Q: What does r2SCAN meta-GGA give for a Zn atom (bonded to 4 O; 2.44 Å from the defect) at interstitial H (charge +1; as a hydroxyl; nearest metals Zn at 2.4 Å, Zn at 2.5 Å, Zn at 2.7 Å, In at 3.1 Å and Ga at 3.4 Å) in amorphous InGaZnO4 of low density (5.53 g/cm³) (remark: such values missed their lab check; a learned potential made the glass; includes a lasting rearrangement of the glass)?
A: The C_Q (e²qQ/h) of ⁶⁷Zn is -42.4 MHz and the EFG asymmetry parameter η is 0.59.

Task: estimate the LAK on r2SCAN geometries result for a Zn atom (neighbours O at 1.93, 1.96, 2.00 and 2.09 Å; nearest metal In at 2.90 Å; 2.22 Å from the defect) at an O vacancy (charge +2; the missing O was bonded to 2 In and 2 Zn; nearest metals Zn at 2.2 Å, Zn at 2.7 Å, In at 2.9 Å, Ga at 3.1 Å and Ga at 3.1 Å) in non-crystalline In–Ga–Zn oxide with [In]:[Ga]:[Zn] = 3:1:1 (remark: such values missed their lab check; a learned potential made the glass).
Answer: C_Q (e²qQ/h) of ⁶⁷Zn 52.6 MHz and EFG asymmetry parameter η 0.26

Q: What does r2SCAN meta-GGA give for a Zn atom (bonded to 4 O at 1.94 to 2.03 Å) in non-crystalline In–Ga–Zn oxide with [In]:[Ga]:[Zn] = 3:1:2 (defect-free, melt-quenched sample 1) (remark: such values missed their lab check; a learned potential made the glass)?
A: The C_Q (e²qQ/h) of ⁶⁷Zn is 12.0 MHz and the EFG asymmetry parameter η is 0.41.

Q: What does LAK on r2SCAN geometries give for a Zn atom (bonded to 4 O; 3.62 Å from the defect) at an O vacancy holding one H (charge +1; as H on metal; the missing O was bonded to 4 Zn; nearest metals Zn at 2.0 Å, Zn at 2.0 Å, Zn at 2.0 Å, Zn at 3.0 Å and Zn at 3.4 Å) in non-crystalline In–Ga–Zn oxide with [In]:[Ga]:[Zn] = 1:1:4 (remark: such values missed their lab check; a learned potential made the glass)?
A: The C_Q (e²qQ/h) of ⁶⁷Zn is -18.1 MHz.

Task: estimate the LAK on r2SCAN geometries result for a Zn atom (bonded to 5 O; to 4 O without the defect; 3.61 Å from the defect) at an O vacancy holding one H (charge -1; as H on metal; the missing O was bonded to 3 In and 1 Ga; nearest metals Ga at 1.6 Å, In at 2.2 Å, In at 2.4 Å, In at 2.5 Å and Ga at 3.4 Å) in non-crystalline In–Ga–Zn oxide with [In]:[Ga]:[Zn] = 2:1:2 (remark: such values missed their lab check; a learned potential made the glass; the structure isn't a minimum in HSE06; it may ionize in a larger cell; metals trap two of the electrons, and in HSE06 such forms are almost never as stable as charge +1).
Answer: C_Q (e²qQ/h) of ⁶⁷Zn 20.9 MHz

Q: What does r2SCAN meta-GGA give for a Zn atom (bonded to 4 O; to 3 O without the defect; 3.68 Å from the defect) at interstitial H (charge +1; as a hydroxyl; nearest metals Ga at 2.4 Å, Zn at 2.4 Å, Zn at 2.6 Å, Ga at 3.2 Å and Zn at 3.4 Å) in non-crystalline In–Ga–Zn oxide with [In]:[Ga]:[Zn] = 1:3:6 (remark: such values missed their lab check; a learned potential made the glass)?
A: The C_Q (e²qQ/h) of ⁶⁷Zn is 36.1 MHz and the EFG asymmetry parameter η is 0.52.

Q: What does HSE06 on r2SCAN geometries give for a Zn atom (bonded to 4 O; 3.94 Å from the defect) at interstitial H (charge -1; as H on metal; nearest metals Zn at 1.6 Å, Zn at 1.7 Å, Zn at 2.2 Å, Zn at 2.8 Å and Zn at 3.2 Å) in amorphous Ga-Zn-O with Ga:Zn = 1:5 (remark: such values missed their lab check; a learned potential made the glass; usually not the lowest form at this charge; includes a lasting rearrangement of the glass)?
A: The C_Q (e²qQ/h) of ⁶⁷Zn is 13.8 MHz.

Q: What does HSE06 on r2SCAN geometries give for a Zn atom (bonded to 4 O; 2.92 Å from the defect) at interstitial H (charge +1; as a hydroxyl; nearest metals Zn at 2.5 Å, In at 2.6 Å, Zn at 2.6 Å, Zn at 2.6 Å and Zn at 2.6 Å) in amorphous In-Zn oxide (In:Zn = 1:3) (remark: such values missed their lab check; a learned potential made the glass)?
A: The C_Q (e²qQ/h) of ⁶⁷Zn is 18.3 MHz.

Q: What does HSE06 on r2SCAN geometries give for a Zn atom (bonded to 4 O; 3.40 Å from the defect) at interstitial H (charge -1; as a hydroxyl; nearest metals In at 2.6 Å, In at 2.6 Å, Ga at 2.6 Å, In at 3.0 Å and In at 3.1 Å) in non-crystalline In–Ga–Zn oxide with [In]:[Ga]:[Zn] = 2:1:1 (remark: such values missed their lab check; a learned potential made the glass; it may ionize in a larger cell; metals trap two of the electrons, and in HSE06 such forms are almost never as stable as charge +1; includes a lasting rearrangement of the glass)?
A: The C_Q (e²qQ/h) of ⁶⁷Zn is 18.5 MHz.

Q: What does r2SCAN with semicore states give for a Zn atom (bonded to 4 O at 1.93 to 2.05 Å) (the lower in coupling of 2 such) in non-crystalline In–Ga–Zn oxide with [In]:[Ga]:[Zn] = 1:3:2 (defect-free, melt-quenched sample 2) (remark: such values missed their lab check; a learned potential made the glass)?
A: The C_Q (e²qQ/h) of ⁶⁷Zn is -20.8 MHz.

Q: What does LAK on r2SCAN geometries give for a Zn atom (bonded to 4 O at 1.93 to 2.11 Å) (the lower in coupling of 2 such) in non-crystalline In–Ga–Zn oxide with [In]:[Ga]:[Zn] = 1:1:2 (defect-free, melt-quenched sample 2) (remark: such values missed their lab check; a learned potential made the glass)?
A: The C_Q (e²qQ/h) of ⁶⁷Zn is -24.8 MHz.

Q: What does HSE06 on r2SCAN geometries give for a Zn atom (bonded to 4 O; 2.53 Å from the defect) at interstitial H (charge -1; as a hydroxyl; nearest metals Zn at 2.5 Å, Zn at 2.6 Å, Zn at 2.7 Å, In at 2.8 Å and Zn at 3.0 Å) in amorphous In-Zn oxide (In:Zn = 1:1) (remark: such values missed their lab check; a learned potential made the glass; it may ionize in a larger cell; metals trap two of the electrons, and in HSE06 such forms are almost never as stable as charge +1; includes a lasting rearrangement of the glass)?
A: The C_Q (e²qQ/h) of ⁶⁷Zn is 17.2 MHz.

Task: estimate the r2SCAN with semicore states result for a Zn atom (bonded to 3 O at 1.85 to 2.09 Å) in non-crystalline In–Ga–Zn oxide with [In]:[Ga]:[Zn] = 2:1:3 (defect-free, melt-quenched sample 1) (remark: such values missed their lab check; a learned potential made the glass; the sign means little, as η is near 1).
Answer: C_Q (e²qQ/h) of ⁶⁷Zn 47.7 MHz

Task: estimate the LAK on r2SCAN geometries result for a Zn atom (bonded to 5 O at 1.92 to 2.25 Å) in non-crystalline In–Ga–Zn oxide with [In]:[Ga]:[Zn] = 4:2:3 (defect-free, melt-quenched sample 6) (remark: such values missed their lab check; a learned potential made the glass).
Answer: C_Q (e²qQ/h) of ⁶⁷Zn -17.0 MHz

Task: estimate the LAK on r2SCAN geometries result for a Zn atom (with a share of the trapped electrons; neighbours O at 1.99, 2.02 and 2.02 Å; nearest metal Ga at 2.62 Å; 1.97 Å from the defect) at an O vacancy holding one H (charge -1; as H on metal; the missing O was bonded to 1 Ga and 3 Zn; nearest metals Ga at 1.5 Å, Zn at 1.7 Å, Zn at 1.8 Å, Zn at 2.0 Å and Ga at 3.3 Å) in amorphous Ga-Zn-O with Ga:Zn = 1:1 (remark: such values missed their lab check; a learned potential made the glass; metals trap two of the electrons, and in HSE06 such forms are almost never as stable as charge +1).
Answer: C_Q (e²qQ/h) of ⁶⁷Zn 21.0 MHz and EFG asymmetry parameter η 0.46

Task: estimate the LAK on r2SCAN geometries result for a Zn atom (bonded to 5 O at 1.94 to 2.34 Å) in non-crystalline In–Ga–Zn oxide with [In]:[Ga]:[Zn] = 4:1:1 (defect-free, melt-quenched sample 4) (remark: such values missed their lab check; a learned potential made the glass).
Answer: C_Q (e²qQ/h) of ⁶⁷Zn 14.0 MHz

Q: What does r2SCAN meta-GGA give for a Zn atom (bonded to 4 O; 2.85 Å from the defect) at an O vacancy holding one H (charge +1; as H on metal; the missing O was bonded to 1 In, 1 Ga and 1 Zn; nearest metals Ga at 1.8 Å, In at 2.0 Å, Zn at 2.8 Å, In at 3.4 Å and Zn at 3.7 Å) in non-crystalline In–Ga–Zn oxide with [In]:[Ga]:[Zn] = 5:1:6 (remark: such values missed their lab check; a learned potential made the glass)?
A: The C_Q (e²qQ/h) of ⁶⁷Zn is 25.6 MHz and the EFG asymmetry parameter η is 0.78.